Crystal; Symmetry; Theory; Remark; Electron effective mass m* [mₑ]
Ge4STe3; C2/m; LDA; doubtful: the gap is so narrow that the bands may be inverted; 0.05
NaCd2InSe3S; Cm; PBEsol; -; 0.13
Cd4SiGeO8; F-43m; LDA; -; 0.22
MgCuAgHfTe4; I-4; optB88-vdW; -; 0.69